Simulation summary

crystal	case	method	result
CdH4MgO4	2D sheet, in-plane strain: +2%, biaxial	r2SCAN	height between the outermost atoms 4.052 Å; shortest distance from O to its first shell of neighbours 0.962 Å; longest distance from O to its first shell of neighbours 0.962 Å
C	2D sheet, uniaxial ΔL/L_0 = -0.5% along the in-plane direction orthogonal to a shortest lattice vector	PBE	height between the outermost atoms 0.000 Å
As3Ga3H2	2D sheet, constrained to the Ga3P3H2 lattice	PBEsol	height between the outermost atoms 10.64 Å; mean distance from the As site to its first shell of neighbours 2.116 Å
AuHO2	2D sheet, uniaxial strain of +1.5% parallel to the shortest primitive vector, no Poisson relaxation	PBE	height between the outermost atoms 1.093 Å; shortest distance from H to its first shell of neighbours 1.068 Å; longest distance from H to its first shell of neighbours 1.068 Å
Ge4H4IN	2D sheet	PBEsol	height between the outermost atoms 4.419 Å; lattice constant a 4.734 Å; lattice constant b 6.791 Å; mean distance from the I site to its first shell of neighbours 2.596 Å
NbO2	2D sheet, uniaxial strain ε_xx = +1.6%, x ∥ shortest lattice vector	PBEsol	height between the outermost atoms 2.336 Å
H2CdO2	sheet, +2% biaxial strain in its plane	PBEsol	height between the outermost atoms 4.059 Å; shortest distance from Cd to its first shell of neighbours 2.325 Å; longest distance from Cd to its first shell of neighbours 2.325 Å